Computed values

HSE06 on r2SCAN geometries predicts that As on Si's site at the C core of the Lomer edge dislocation in SiC (F-43m) (Burgers vector 1/2⟨110⟩, line along ⟨110⟩, glide plane (001), core structure: 5/7 ring, one defect per 12.3 Å of line) (remark: the same calculation in r2SCAN missed its lab check in Si; the crystal between the cell's cores is strongly sheared) has a binding energy to the dislocation (positive if they attract, charge +1) of 0.08 eV.